Computed values

Formula, Symmetry, Theory, Remark, Energy relative to the composition-weighted average of ZnIn3PTe4 and ZnIn3PSe4 in their P1 forms [meV per atom]
ZnIn3PTe2Se2, P1, DFT-LDA, doubtful: it includes the strain energy of another functional's geometry, 6.296